Calculated properties

Q: What does transition-state theory on r²SCAN+rVV10 give for the reaction O-H* + AlMe2(OiPr) → O-AlMe2* + iPrOH (AlMe2(OiPr) = isopropoxodimethylaluminium) at a full inhibitor layer of bis(dimethylamino)dimethylsilane (bound by SiMe2(NMe2)2 + H* → SiC4H12N* + C2H7N; 2.1 per nm²), less one molecule per cell, on amorphous SiO2 with 4.1 OH per nm² (1.45 nm² cell, gas at 10 Pa) (remark: not checked against measurements; one patch of a glass that a learned potential made; the reference layer relaxed to a lower form; the slab has a lower form; with estimated vibrations)?
A: The lg(k_des/s⁻¹) for gaseous product desorption, T = 250 °C is 4.3 and the log10 of the fraction of impinging molecules that react at 250 °C is -0.3.